[HSE06] Ba2TeS (P4/mmm) (remark: doubtful: it includes the strain energy of another functional's geometry): enthalpy of mixing ΔH_mix from the Fm-3m end members BaTe and BaS = 91.34 meV/atom